Simulation summary

substitutional Y on the W site with an adjacent H adatom in freestanding single-layer 2H-WS<sub>2</sub> by dielectric-dependent range-separated hybrid r2SCAN -> charge state with the lowest formation energy at midgap E<sub>F</sub> -1 e, upper end of the range of stable charges 1 e, most negative stable charge state -2 e
single-layer h-BN (no substrate) with Bi_B next to V_N by rev-vdW-DF2 -> charge state with the lowest formation energy at midgap E<sub>F</sub> 0.00 e